Calculated properties

HSE06 hybrid DFT run on bixbyite In2O3 (Ia-3), Mo on In's site next to a vacancy of In, charge +1, spin 1/2, on the In site with 6 O at a mean 2.18 Å and the In site with 6 O at a mean 2.19 Å, about C1 symmetry, nucleus: In with 6 O at 2.11 to 2.27 Å, 2.22 Å from the atom with the most spin (remark: this charge is never the stable one; the isotropic part lacks core polarization) finished: principal ¹¹⁵In hyperfine coupling constant of smallest magnitude = -69.8 MHz, A(¹¹⁵In) principal value (second largest in magnitude) = -71.4 MHz, ¹¹⁵In hyperfine A-tensor eigenvalue with the largest absolute value = -78.3 MHz